DFT results

DFT-HSE06 run on interstitial H near the interface of Al2O3 on Ge(001), 0.9 Å into the amorphous Al2O3 from interface 1, the upper (001) face of Ge against Al2O3, bonded to 1 O at charge +1, bonded to 1 O at charge -1 (remark: one site in one model; shallow levels aren't counted; includes a wider rearrangement of the stack; the H stays a proton, with its electrons on the stack's own atoms) finished: ground-state charge state in the p-type limit (EF at the Ge VBM) = 1 e, stable charge state at the Ge CBM = -1 e
DFT-r2SCAN run on interstitial hydrogen near the interface between GeO2 and Ge(110), 7.7 Å into the Ge from interface 1, bonded to 2 Ge at charge +1, bonded to 1 Ge at charge -1 (remark: one site in one model; shallow levels aren't counted; its depth differs with its charge) finished: ground-state charge state in the p-type limit (EF at the Ge VBM) = 1 e, stable charge state at the Ge CBM = -1 e